First-principles data

With PET-OMat-S (machine-learned potential), we obtain for AlBNAs in R3m (remark: without LO-TO splitting) a highest zone-center phonon of 827 cm-1. Calculations on ordered Hf$_{0.5}$Zr$_{0.5}$O$_{2}$ in Pmmn with DFT (PBE) yield a formation energy of -3.4 eV/atom.